DFT results

An ordered monolayer of the phosphonic acid C12H27O3P (R-PO(OH)2 → RPO3H* + H*, R = dodecyl, H* on a surface anion) on bare AlN(10-10) (2.59 molecules per nm², 2 per cell) was studied in r2SCAN+rVV10 on rev-vdW-DF2 geometries (remark: not checked against measurements; protons moved, so the layer isn't quite the equation's product), where its energy change per molecule on reaction of the gas with the uncoated surface (negative if energy is released) equals -7.69 eV.